Computed values

Ge dangling bond back-bonded to two Ge and one O near the GeO2/Ge(001) interface, 0.9 Å into the Ge from interface 1, total charge 0, reaction: Ge• + H2O → Ge-OH + H | RPBE (remark: one path at one site in one model; the released atom ends up bonded, not free; an end point may not be fully relaxed; the path dips below its start; not checked against measurements) | relative energy of the initial state (zero: separated neutral dangling bond and H2O gas molecule): 0.78 eV